Compound  Case  Method  WBI(Ga–N_leaving)  IAO-derived charge of the gallium center [e]  IAO partial charge of the leaving nitrogen atom [e]
the intermediate in the aqueous cleavage of the Ga-N bond of Ga(NH2)2(NH3)-NHGa(NH2)2(NH3) (a cluster model of GaN) by F⁻  3 further explicit waters, etchant at 1 mol/L, a path on which the metal first binds the new group; at this point: with the bond whole and a new group other than water on the metal  ωB97M-V/SMD//B3LYP-D4  0.42  1.20  -0.94